Q: What does PBE+D3(BJ) give for trigonal In4Te2SeS in P3m1, trigonal (shear strain of +2.25% between the [0001] and [1-100] directions)?
A: The nearest-neighbor distance averaged over all atoms is 2.727 Å, the shortest center-to-vertex distance in the S coordination polyhedron is 2.607 Å and the maximum distance from S to its first-shell neighbors is 2.610 Å.

Q: What does PBEsol give for a two-dimensional structure of potassium bismuth chloride (KBiCl4)?
A: The nearest-neighbor distance averaged over all atoms is 2.759 Å, the vertical height h between the lowest and highest atoms is 3.005 Å, the lattice parameter a is 4.161 Å, the unit cell dimension b is 7.919 Å and the average distance from the K site to its 6 nearest neighbors is 3.120 Å.

Q: What does PBE give for orthorhombic tungsten titanium vanadium oxide (W2TiVO8) in Pmmm, orthorhombic (shear strain of +3.6% between the [010] and [001] directions)?
A: The nearest-neighbor distance averaged over all atoms is 1.981 Å, the shortest center-to-vertex distance in the V coordination polyhedron is 1.987 Å and the maximum distance from V to its first-shell neighbors is 1.995 Å.

Task: estimate the PBEsol result for CoNiSi2 in Pmc21 (-2.4% biaxial strain in the (001) plane, other dimensions held).
Answer: nearest-neighbor distance averaged over all atoms 2.229 Å, shortest center-to-vertex distance in the Ni coordination polyhedron 2.249 Å and maximum distance from Ni to its first-shell neighbors 2.679 Å

Task: estimate the PBE result for BaCuB2O5 in C2 (+4.5% biaxial strain in the (001) plane, other dimensions held).
Answer: nearest-neighbor distance averaged over all atoms 1.606 Å, shortest center-to-vertex distance in the Cu coordination polyhedron 1.995 Å and maximum distance from Cu to its first-shell neighbors 1.996 Å

Q: What does PBE+D3(BJ) give for trigonal ZrMoSe2Te2 in P3m1, trigonal (at the lattice parameters of WMoSe2Te2)?
A: The nearest-neighbor distance averaged over all atoms is 2.655 Å and the average distance from the Zr site to its 6 nearest neighbors is 2.773 Å.

Q: What does PBEsol give for delafossite CuRhO2 in R-3m, rhombohedral (shear strain of +1.5% between the [0001] and [1-100] directions)?
A: The nearest-neighbor distance averaged over all atoms is 1.879 Å, the shortest center-to-vertex distance in the O coordination polyhedron is 1.827 Å and the maximum distance from O to its first-shell neighbors is 2.036 Å.

Task: estimate the PBEsol result for LiC6 in P6/mmm (+3% biaxial strain in the (0001) plane, other dimensions held).
Answer: nearest-neighbor distance averaged over all atoms 1.602 Å, shortest center-to-vertex distance in the Li coordination polyhedron 2.353 Å and maximum distance from Li to its first-shell neighbors 2.353 Å

Q: What does PBE+D3(BJ) give for monoclinic BiSbTe3 in P2_1/m, monoclinic (ε_biax = +1% in the (001) plane, all other strains zero)?
A: The nearest-neighbor distance averaged over all atoms is 3.033 Å, the shortest center-to-vertex distance in the Te coordination polyhedron is 2.948 Å and the maximum distance from Te to its first-shell neighbors is 3.242 Å.

Q: What does PBEsol give for a sheet of AlPSe2Te2 (on the lattice of AlVSe2Te2)?
A: The nearest-neighbor distance averaged over all atoms is 2.543 Å, the vertical height h between the lowest and highest atoms is 3.468 Å and the average distance from the P site to its 6 nearest neighbors is 2.601 Å.

Task: estimate the PBEsol result for orthorhombic CdSbSnI in Pmmn, orthorhombic (at the lattice parameters of CdSbSnBr).
Answer: nearest-neighbor distance averaged over all atoms 3.011 Å and average distance from the I site to its 4 nearest neighbors 3.212 Å

Q: What does r2SCAN give for monoclinic Sn2Si3C4Ge in Cm, monoclinic (ε_biax = +3% in the (001) plane, all other strains zero)?
A: The nearest-neighbor distance averaged over all atoms is 2.046 Å.

Q: What does r2SCAN give for Pb2SnSeTe2 in Imm2 (+1.6% biaxial strain in the (010) plane, other dimensions held)?
A: The nearest-neighbor distance averaged over all atoms is 3.066 Å, the shortest center-to-vertex distance in the Sn coordination polyhedron is 3.079 Å and the maximum distance from Sn to its first-shell neighbors is 3.290 Å.

Task: estimate the PBE result for a sheet of InGaSe2 (+0.8% uniaxial strain along a shortest lattice vector).
Answer: nearest-neighbor distance averaged over all atoms 2.591 Å, vertical height h between the lowest and highest atoms 5.114 Å, shortest center-to-vertex distance in the Se coordination polyhedron 2.539 Å, maximum distance from Se to its first-shell neighbors 2.646 Å and lateral strain ε_lat (in-plane) -0.207 %

Task: estimate the LDA result for trigonal mercury zinc selenide (HgZnSe2) in P3m1, trigonal (at the lattice parameters of HgZnS2).
Answer: nearest-neighbor distance averaged over all atoms 2.379 Å and average distance from the Se site to its 4 nearest neighbors 2.420 Å

Task: estimate the PBE result for B20 MnSi in P213 (+3% biaxial strain in the (111) plane, other dimensions held).
Answer: nearest-neighbor distance averaged over all atoms 2.316 Å, shortest center-to-vertex distance in the Si coordination polyhedron 2.284 Å and maximum distance from Si to its first-shell neighbors 2.892 Å

Task: estimate the PBE result for monoclinic tantalum vanadium oxide (Ta3VO10) in Pm, monoclinic (at the lattice parameters of Ta3NbO10).
Answer: nearest-neighbor distance averaged over all atoms 1.909 Å and average distance from the V site to its 6 nearest neighbors 1.980 Å

Q: What does PBEsol give for trigonal Zn2SeS in P3m1, trigonal (uniaxial [11-20] strain of +2%, laterally clamped)?
A: The nearest-neighbor distance averaged over all atoms is 2.370 Å, the shortest center-to-vertex distance in the Zn coordination polyhedron is 2.330 Å and the maximum distance from Zn to its first-shell neighbors is 2.457 Å.

Q: What does PBEsol give for Ca2NbSnO6 in P4/mmm (on the lattice of Sr2NbSnO6)?
A: The nearest-neighbor distance averaged over all atoms is 2.186 Å and the average distance from the Ca site to its 12 nearest neighbors is 2.871 Å.

Task: estimate the PBE result for tetragonal intermetallic V2Al in P4_2/mnm, tetragonal (ε_biax = -3.6% in the (001) plane, all other strains zero).
Answer: nearest-neighbor distance averaged over all atoms 2.431 Å, shortest center-to-vertex distance in the Al coordination polyhedron 2.483 Å and maximum distance from Al to its first-shell neighbors 2.818 Å

Q: What does PBEsol give for orthorhombic platinum palladium silicide (PtPdSi2) in Pmn2_1, orthorhombic (ε_biax = +2.4% in the (100) plane, all other strains zero)?
A: The nearest-neighbor distance averaged over all atoms is 2.453 Å, the shortest center-to-vertex distance in the Si coordination polyhedron is 2.443 Å and the maximum distance from Si to its first-shell neighbors is 2.889 Å.

Q: What does PBEsol give for HfCrCN in P3m1 (on the lattice of HfMoCN) (remark: doubtful)?
A: The nearest-neighbor distance averaged over all atoms is 2.171 Å and the average distance from the Cr site to its 6 nearest neighbors is 2.126 Å.

Task: estimate the PBE+D3(BJ) result for hexagonal titanium molybdenum selenide (TiMoSe4) in P-6m2, hexagonal (at the lattice parameters of WMoSe4).
Answer: nearest-neighbor distance averaged over all atoms 2.525 Å and average distance from the Ti site to its 6 nearest neighbors 2.523 Å

Q: What does PBE give for cubic SrSnO3 in Pm-3m (remark: doubtful)?
A: The nearest-neighbor distance averaged over all atoms is 2.226 Å and the average distance from the Sn site to its 6 nearest neighbors is 2.056 Å.